With LDA, we obtain for gamma′-Co$_3$Ta (remark: doubtful: it includes the strain energy of another functional's geometry) a formation energy of -0.33 eV per atom. Calculations on Ti3Ni in Pm-3n with PBEsol yield a formation energy of -0.21 eV per atom. Calculations on Sn$_8$AuCuNi$_2$ in P4/mmm (2 + 2 superlattice) with BEEF-vdW (remark: doubtful: it includes the strain energy of another functional's geometry) yield a formation energy of -0.05 eV per atom. With r2SCAN, we obtain for Ba2Ca2Mg3Cd in Fmmm (1 + 1 superlattice) a formation energy of -0.08 eV per atom. Calculations on Y$_3$PSb$_2$ in I4/mmm with r2SCAN yield a formation energy of -1.51 eV per atom. With r²SCAN+rVV10, we obtain for ordered Hf$_{0.25}$Zr$_{0.25}$Ti$_{0.5}$Se$_{0.5}$Te$_{1.5}$ in Pm (1 + 1 superlattice) (remark: doubtful: it includes the strain energy of another functional's geometry) a formation energy of -1.03 eV per atom. With AM05, we obtain for Ni$_2$Rh$_4$Sc$_2$BC in P4/mmm (1 + 1 superlattice) (remark: doubtful: it includes the strain energy of another functional's geometry) a formation energy of -0.57 eV per atom. Calculations on PtNbGe in Pnma with PET-OMat-S (machine-learned potential) yield a formation energy of -0.55 eV per atom. With HSE06, we obtain for ordered SnZnTe$_{0.5}$S$_{0.5}$Se in P3m1 (1 + 1 superlattice) (remark: doubtful: it includes the strain energy of another functional's geometry) a formation energy of -0.41 eV per atom. With SevenNet-l3i5 (machine-learned potential), we obtain for Ca2Mn2SbAsH2 in P4mm (1 + 1 superlattice) (remark: not the ground state; doubtful: it relaxed to a cell whose proportions differ from the given one's by over 8%) a formation energy of -0.35 eV per atom. Calculations on Y2Fe2In in Cmmm with OFR2 (remark: doubtful: it includes the strain energy of another functional's geometry) yield a formation energy of -0.19 eV per atom. Calculations on hexagonal YSi$_2$ with PET-OMAD-S (machine-learned potential) yield a formation energy of -0.62 eV per atom.